crystal; symmetry; method; remark; energy of mixing from Sr2TeBr2 and Sr2TeCl2 in the P-3m1 structure [meV/atom]
Sr2TeBrCl; P3m1, no. 156; vdW-DF3-opt2; doubtful: it includes the strain energy of another functional's geometry; 5.680